| Formula | Symmetry | System | Functional | Remark | Result |
|---|---|---|---|---|---|
| β-Si3N4 | P63/m | P on Si's site next to interstitial H, charge +1, spin 1/2, about C1 symmetry, nucleus: Si with 4 N at 1.73 to 1.74 Å, 2.66 Å from the atom with the most spin | DD-PBE0 on HSE06 geometries | this charge is never the stable one; the isotropic part lacks core polarization | isotropic ²⁹Si hyperfine coupling a -2.76 MHz; axial ²⁹Si hyperfine coupling b (A∥ = a + 2b) -0.50 MHz |
| amorphous 2:1:2 indium-gallium-zinc oxide | - | O atom (bonded to 1 In, 1 Ga and 1 Zn; 3.94 Å from the defect) at an O vacancy (charge +2; the missing O was bonded to 3 In; nearest metals In at 2.2 Å, In at 2.9 Å, In at 3.0 Å, Zn at 3.1 Å and Ga at 3.6 Å) | DFT (r2SCAN) | not checked against measurements; a learned potential made the glass; without the cell's charged background, about 0.2 eV higher per unit of positive charge; with the core hole its sign may differ | initial-state O 1s binding-energy shift (relative to its element's mean in the defect-free film) 0.41 eV; initial-state O 1s binding-energy shift (relative to the same atom without the defect) -0.04 eV |
| gas-phase reaction Ru(CO)4(py) → Ru(CO)4 + pyridine | - | py: pyridine | a collision-limit estimate on ωB97M(2)//PBE0-D3(BJ) | not checked against measurements | log10 of an upper bound on the high-pressure rate constant in s⁻¹ (200 °C) 5.7; log10 of an upper bound on the high-pressure rate constant in s⁻¹ (300 °C) 7.9; log10 of an upper bound on the high-pressure rate constant in s⁻¹ (400 °C) 9.5 |
| monoclinic O₂Zr | - | substitutional cobalt impurity at the zirconium site (Co_Zr), spin state with total moment 4 μB for defect charge -1 and 3 μB for defect charge -2 | HISS + one-dimensional multiphonon theory with HSE06 coupling | the host also self-traps holes; from an extrapolated curve; other routes probably dominate; depends on where the coupling is taken; such values missed their lab check badly, and real capture can be far faster | direct multiphonon capture cross-section at 300 K (hole capture at charge -2) 3.1e-17 cm² |
| amorphous In-Ga-Zn oxide (In:Ga:Zn = 5:1:6) | - | Zn atom (neighbours O at 1.92, 1.93 and 2.04 Å; nearest metal In at 2.88 Å; 1.83 Å from the defect) at an O vacancy (charge +1; the missing O was bonded to 3 In and 1 Zn; nearest metals Zn at 1.8 Å, In at 2.3 Å, In at 2.5 Å, In at 2.8 Å and In at 2.9 Å) | LAK on r²SCAN geometries | not checked against measurements; a learned potential made the glass; it may ionize in a larger cell; the isotropic part lacks core polarization; this form is never the stable one in HSE06 | isotropic ⁶⁷Zn hyperfine coupling 218 MHz; principal ⁶⁷Zn hyperfine value (smallest in size) 209 MHz; principal ⁶⁷Zn hyperfine value (middle in size) 211 MHz; principal ⁶⁷Zn hyperfine value (largest in size) 235 MHz |
| W | Im3̄m | diffusion of interstitial iodine, p(HI) = p(H₂) = 1 bar, assuming a dilute solution and no compound formation | RPBE + harmonic transition-state theory on rescaled r²SCAN geometries and vibrations | not checked against measurements; the small cell strains the interstitial, raising its energy; the small cell strains the saddle, raising its energy | log10 of the permeability in atoms/(m s) (100 °C) -180.8; log10 of the permeability in atoms/(m s) (400 °C) -92.9; log10 of the permeability in atoms/(m s) (800 °C) -52.0 |
| gas-phase reaction BH2Et → BH3 + C2H4 | - | - | r²SCAN-D4//PBE0-D3(BJ) | not checked against measurements | reaction enthalpy at 298 K 150.2 kJ/mol |
| aqueous cleavage of the Ge-Ge bond of GeH2(GeH3)-GeH3 (a cluster model of germanium) by acid hydrolysis with H3O⁺ | - | adduct-free direct pathway, 1 M etchant, 3 added explicit waters | PBE0-D3(BJ)/SMD//B3LYP-D4 | this method missed its lab check | Gibbs energy of the reactant complex relative to the separated reactants (25 °C) 28.9 kJ/mol; Gibbs energy of the transition state relative to the separated reactants (Ge-O forms, Ge-Ge breaks and 2 H transfers, 25 °C) 190.1 kJ/mol; Gibbs energy of the product complex relative to the separated reactants (25 °C) 58.9 kJ/mol |